an isolated pair of neutral In and I atoms, lowest electronic state found, relative to the separate atoms by scalar-relativistic CCSD(T) (remark: not checked against measurements) → interaction energy at a separation of 0.8 Å 748.6 eV, interaction energy at a separation of 0.9 Å 478.1 eV, interaction energy at a separation of 1 Å 302.8 eV, interaction energy at a separation of 1.1 Å 193.1 eV, interaction energy at a separation of 1.2 Å 124.9 eV, interaction energy at a separation of 1.3 Å 82.03 eV
free pair of neutral fluorine and technetium atoms, lowest state identified, atoms colliding head-on, vs. initial relative kinetic energy by scalar-relativistic Hartree-Fock (remark: not checked against measurements) → minimum interatomic separation R_min in a collision at 1 eV 1.526 Å, minimum interatomic separation R_min in a collision at 3 eV 1.461 Å, minimum interatomic separation R_min in a collision at 10 eV 1.308 Å, minimum interatomic separation R_min in a collision at 30 eV 1.101 Å, minimum interatomic separation R_min in a collision at 100 eV 0.854 Å, minimum interatomic separation R_min in a collision at 300 eV 0.658 Å
a 5-layer stack of MoS2 in AbA CaC BcB CaC AcA stacking, sites lettered from the bottom, anions in capitals by r²SCAN+rVV10 (remark: not checked against measurements) → avg. ESP at layer 5 atoms minus avg. ESP at layer 4 atoms (bottom-up numbering) -8.6 mV, transferred electron density Δn from layer 4 (lower) to layer 5 (upper) 0.05 ×10¹² cm⁻²
amorphous Ga₂O₃ (a-Ga₂O₃), O atom (bonded to 3 Ga; 3.28 Å from the defect) at interstitial H (charge +1; as a hydroxyl; nearest metals Ga at 2.5 Å, Ga at 2.7 Å, Ga at 2.8 Å, Ga at 2.8 Å and Ga at 2.8 Å) by r2SCAN meta-GGA (remark: such values missed their lab check; a learned potential made the glass) → oxygen-17 quadrupolar coupling C_Q 5.39 MHz, η (EFG) 0.35
cyclo[C(CH₂)CHCHCHCH]* → cyclo[C(CH)CHCHCHCH]* + H* on Si-terminated PtSi(011) (b < a < c) by harmonic transition-state theory on r²SCAN+rVV10//rev-vdW-DF2 (remark: the same calculation in rev-vdW-DF2 missed its lab check on barriers) → log10 of the forward rate coefficient in s⁻¹ at 200 °C -7.5, log10 of the forward rate coefficient in s⁻¹ at 300 °C -3.8, log10 of the forward rate coefficient in s⁻¹ at 400 °C -1.2, log10 of the reverse rate constant in s⁻¹ at 300 °C, per site at unit coverages -0.3, log10 of the reactive uptake coefficient per gas-surface collision at T = 300 °C 0.0
gas-phase dissociation SnMe2(OMe) → SnMe(OMe) + CH3 by PBE0-D3(BJ)//ωB97X-D3(BJ) (remark: not checked against measurements) → ΔE_diss(0 K) 1.28 eV
surface obtained from bare a-InGaZnO₄ by exchanging 3.4 O per nm² for 2 Cl apiece, 1.16 nm^2 surface supercell by r²SCAN+rVV10 (remark: a rebuilt layer, which a real surface needn't reach; from a provisional projection; one patch of a glass that a learned potential made) → initial-state average ICOHP of the back bonds to O left unbroken, for surface Ga that gains 1 added Cl neighbors -5.53 eV, ⟨ICOHP⟩ of intact Ga–O backbonds, after modification, surface Ga with 1 added Cl -6.15 eV
an O vacancy with 2 N in place of 2 O beside it near the interface of amorphous Al2O3 on amorphous InGaZnO4, 5.1 Å into the amorphous Al2O3 from interface 1 by TASK (remark: one site in one model; shallow levels aren't counted; the defect moves or rebonds away from this site; includes a wider rearrangement of the stack) → equilibrium charge state for EF = E_VBM of a-InGaZnO₄ 3 e, stable charge state with the Fermi level at the conduction band minimum of a-InGaZnO₄ 0.00 e
amorphous In-Ga-Zn oxide (In:Ga:Zn = 1:2:1), O atom (neighbours Ga at 1.84 Å (which has 4 O), Ga at 1.92 Å (4 O), Zn at 2.03 Å (4 O); 2.14 Å from the defect) at an O vacancy (charge 0; the missing O was bonded to 1 In, 2 Ga and 1 Zn; nearest metals Ga at 1.6 Å, In at 1.7 Å, Ga at 2.1 Å, Zn at 2.5 Å and Zn at 3.6 Å), 1 eV broadening, energy scale calibrated to ZnO's measured peak by LAK with a full core hole on r²SCAN geometries (remark: not checked against measurements; a learned potential made the glass) → O K-edge absorption cross section at the 1st of 5 peaks 0.81 Mb, O K-edge absorption cross section at the 2nd of 5 peaks 0.79 Mb, photoabsorption cross-section σ at the 3rd of 5 O K-edge peaks 0.63 Mb, oxygen K-edge X-ray absorption cross section at peak 4 of 5 0.53 Mb, oxygen K-edge X-ray absorption cross section at peak 5 of 5 0.41 Mb
HF attack on a Si(OSiH₃)(OH)₂-OSiH₃ cluster representing SiO₂ with Si–O bond rupture in aqueous medium, associative pathway, 3 additional explicit waters, etchant concentration 1 mol/L by DLPNO-CCSD(T)/CBS//B3LYP-D4 plus ωB97M-V/SMD solvation (remark: this method missed its lab check) → overall free-energy barrier ΔG‡ (25 °C, largest climb from the reactants or any earlier minimum) 67.6 kJ mol⁻¹, log10 of the reaction rate per bond in 1/s from the Eyring equation at 25 °C with 1 M etchant 1.0
the gas-phase dissociative electron attachment e⁻ + C5Me5H → C9H13⁻ (SMILES CC1=C(C)C(C)=C(C)[CH]1) + CH3, parent molecule: pentamethylcyclopentadiene by PBE0-D3(BJ)//ωB97X-D3(BJ) (remark: not checked against measurements) → reaction threshold energy from thermochemistry at 0 K 1.53 eV
gas-phase dissociative ionization e⁻ + Ta(NtBu)(NEtMe) → Ta(NtBu) + NEtMe⁺ (rearranged) + 2 e⁻ by r²SCAN-D4//ωB97X-D3(BJ) (remark: not checked against measurements) → reaction threshold energy from thermochemistry at 0 K 9.11 eV
Ga single atom on pristine 1H-phase NbS₂ monolayer, free-standing by RPBE on rev-vdW-DF2 geometries (remark: the same calculation in r2SCAN+rVV10 missed its lab check) → −ΔE_ads at the most stable site, relative to the free atom 2.85 eV, relative energy of the permeation transition state (reference: isolated atom) 1.31 eV
SiHF/C54-TiSi₂(131) (Si/Ti-terminated, axis convention a < b < c) by RPBE//rev-vdW-DF2 (remark: the same calculation in rev-vdW-DF2 missed its lab check; some starts fell apart, so it may be short-lived) → formation energy relative to HF(g), SiH₄(g) and H₂(g) -1.79 eV
Zr₅GeSb₃ (P6₃/mcm), r2SCAN-relaxed structure by r2SCAN meta-GGA → G/A (ballistic) across (0001) 0.367 ×10¹⁵ S/m², G/A (ballistic) across (101̄0) 0.258 ×10¹⁵ S/m², G/A (ballistic) across (112̄0) 0.260 ×10¹⁵ S/m², G/A (ballistic) across (101̄1) 0.331 ×10¹⁵ S/m²
gas-phase reaction SnCl2(OH)2 → SnCl(OH)2 + Cl by a collision-limit estimate on ωB97M-V//PBE0-D3(BJ) (remark: not checked against measurements) → log10 of the upper-bound first-order rate constant (s⁻¹) in the high-pressure limit at 200 °C -22.8, log10 of the upper-bound first-order rate constant (s⁻¹) in the high-pressure limit at 300 °C -15.9, log10 of the upper-bound first-order rate constant (s⁻¹) in the high-pressure limit at 400 °C -11.0
polar orthorhombic (Pca21) ZrO2 with Y on 6.25% of the cation sites, Sc on 6.25% of the cation sites and compensating vacancies on 3.12% of the O sites, stress-free, one quasi-random Zr28Y2Sc2O62 cell by r²SCAN+rVV10 (remark: not checked against measurements; a more distorted form of the stress-free polar phase is lower) → isotropic aggregate bulk modulus, (KV + KR)/2 207 GPa, shear modulus (Voigt–Reuss–Hill average) 91 GPa
SiH2I2 adsorbed on hydroxylated hexagonal La2O3(0001), with 10.0 OH per nm², coverage 0.83 per nm², intact by rev-vdW-DF2//r²SCAN+rVV10 (remark: not checked against measurements; partly dissociated, with a bond stretched by over 18%; distant slab atoms move, so it may depend on the cell's size; one of several forms of this termination; the surface is metastable, as it has a lower form; at best metastable, as a reacted form is lower in r2SCAN+rVV10; a bond of the surface opens) → adsorption energy (negative if bound) -1.20 eV
ScAl (Pm3̄m), Clᵢ defect, p(HCl) = p(H₂) = 1 bar, assuming no compound formation by RPBE on rescaled r²SCAN geometries (remark: not checked against measurements) → log₁₀ ceq (dissolved Cl atoms per host atom, T = 100 °C) -34.6, log₁₀ ceq (dissolved Cl atoms per host atom, T = 400 °C) -21.4, log₁₀ ceq (dissolved Cl atoms per host atom, T = 800 °C) -15.2
perovskite SrTiO3 with 3 Ba for Sr in 4 formula units, lowest arrangement found, (001) film at -2% biaxial strain, space group P4mm by DFT (PBEsol) (remark: not checked against measurements; for one orientation of the dopants) → strain energy E_strain relative to the zero-stress cell 28.1 meV per formula unit, ½(σ11 + σ22) in the film plane (positive when tensile) -4.4 GPa
reaction Ni(tmeda)Cl2* → Ni(CH3N(CH2)CH2CH2N(CH3)CH3)Cl2* + H* on Ni/Si-terminated NiSi(111) precovered with 2.6 Si per nm², 1.54 nm² cell, tmeda: tetramethylethylenediamine by harmonic transition-state theory on rev-vdW-DF2 (remark: this method missed its lab check on clean surfaces' barriers; an adsorbed state may be short-lived; may be too fast, as any rise to the separated fragments isn't counted) → log10 of the forward rate coefficient in s⁻¹ at 200 °C -5.4, log10 of the forward rate coefficient in s⁻¹ at 300 °C -2.0, log10 of the forward rate coefficient in s⁻¹ at 400 °C 0.4
H2 adsorbed on Ru(0001) precovered with 9.8 CO per nm², 1.02 nm² cell by rev-vdW-DF2 → Bader net charge Q_ads 0.04 e, work function change upon adsorption, ΔΦ -0.07 eV, maximum harmonic vibrational wavenumber of the adsorbate 3208 cm⁻¹
H-saturated 4H-SiC(0001̄) with single-bilayer steps, reaction SiH4(g) + H* → SiH3* + H2(g) (exchange with a surface group; the molecule's Si atom gives one of its own H atoms to the leaving group, and takes the surface's) at a surface Si atom at a step's edge, periodic surface cell, 2.62 nm² by ωB97M-V//r²SCAN+rVV10 with a CCSD(T) cluster correction (remark: not checked against measurements) → adsorption energy of the reactant before it reacts (negative values mean binding) -0.25 eV, ΔE_rxn from the separated reactants to the separated products 0.22 eV, energy of reaction from isolated reactants to adsorbed products, before any product desorbs 0.19 eV, E_des of the gaseous product 0.03 eV
bare Al(100) slab, recoil ejection of Al from the surface, kick 50° from the outward normal at a random open azimuth to the Al atom, which has 8 Al-Al bonds to the surface and is outermost, 1.27 nm² cell at 0 K by r²SCAN+rVV10 on r²SCAN geometries (remark: the same calculation in r2SCAN missed its lab check on differences between elements' cohesive energies) → energy to remove a neutral Al atom to infinity without relaxation 4.36 eV
Al3Ni (Pnma), Ni vacancy by r²SCAN + transition-state theory with r²SCAN vibrations (remark: this method missed its lab check on diffusion in compounds; a lower path may exist) → log10(D_defect,a / cm² s⁻¹) at 300 °C -23.7
N at the Cu/TaN coincidence phase boundary, (111) plane of Cu against the Ta-terminated (0001) plane of WC-type TaN, solute coverage 1 atom per 0.66 nm², 4:3 coincidence cell, 30° rotation, TaN strained -0.6% and -0.6% by r2SCAN meta-GGA (remark: not checked against measurements; an idealized interface, with no sites tried inside the TaN; the host has moments that may be an artifact; the conductor would break within itself first) → EFS^seg, bulk Cu interstitial site to Cu fracture surface (negative if bound) -0.67 eV
an extra Co atom in fluorosilicate glass (SiOF) with 7% F, charge -1, Fermi level at mid-gap, mean over cells' lowest sites by DD-PBE0 on r²SCAN geometries (remark: not checked against measurements; the glass is a bond-switching model) → E_sol vs. isolated Co atom 2.76 eV
gaseous Zn(EtCp)2, name: bis(ethylcyclopentadienyl)zinc by ωB97M-V//ωB97X-D3(BJ) → C 2p character of the vertically ionized orbital 96 %, RMS radius of the vertically ionized orbital 2.0 Å
amorphous Si₃N₄, surface groups: 4.3 NH₂/nm² + 4.3 NH/nm², MoO2Cl2 adsorbed on a full inhibitor layer of dichlorodimethylsilane (bound by SiMe2Cl2 + H* → SiC2H6Cl* + HCl; 2.6 per nm²), less one molecule per cell,, 1.16 nm² supercell, gas pressure 10 Pa by transition-state theory on r²SCAN+rVV10 (remark: not checked against measurements; one patch of a glass that a learned potential made; the slab has a lower form; with estimated vibrations) → log10 of the equilibrium fractional coverage of the molecular (non-dissociated) precursor state at 400 °C, ignoring its reactions -4.6
YAlSi (Cmcm), at the r2SCAN equilibrium geometry, lattice constants ordered a < c < b by r²SCAN with spin–orbit coupling → ⟨vF⟩ 7.42 ×10⁵ m/s
gas-phase dissociation Hacnac⁺ → acnac + H⁺, parent molecule: 4-methylamino-3-penten-2-one, acnac: the neutral radical of the 4-methylamino-3-penten-2-onato ligand by ωB97M-V//ωB97X-D3(BJ) (remark: not checked against measurements) → dissociation energy at 0 K 9.93 eV
clean Si(001)-(2×1) surface, reaction GeH3CH3(g) → GeH2CH3* + H* (dissociative adsorption) at neighbouring atoms of two dimers in one row (bare Si and bare Si), periodic surface cell, 2.36 nm² by r²SCAN+rVV10 → ΔZPE‡ (transition state minus adsorbed state) -0.11 eV, change in the transition-state energy on including ZPE, versus separated reactants -0.09 eV, ΔZPE_ads before reaction 0.02 eV